DFT results

compound & symmetry & method & mixing energy relative to TeOSe and TeOS in the P21/m structure [meV atom⁻¹] \\
\hline
Te$_{2}$O$_{2}$SeS & No. 6 & r2SCAN+D3(BJ) & 2.618 \\